Q: What does DFT (PBEsol) give for the (100) surface plane of orthorhombic GaAlAs2 in Pmn21, no. 31 (film 4.0 angstroms in thickness)?
A: The calculated energy band gap is 1.67 eV.